Crystal & System & Functional & Remark & ns(defect) − ns(no defect) within the same atom's sphere \\
\hline
amorphous InGaZnO4 of low density (5.53 g/cm³) & Zn atom (with a share of the trapped electrons; neighbours O at 1.94, 2.04 and 2.42 Å; nearest metal Ga at 2.49 Å; 1.68 Å from the defect) at an O vacancy (charge 0; the missing O was bonded to 1 Ga and 2 Zn; nearest metals Zn at 1.7 Å, Ga at 1.9 Å, Zn at 2.5 Å, Zn at 3.3 Å and Ga at 3.8 Å) & r²SCAN & a learned potential made the glass; it may ionize in a larger cell & 0.05 \\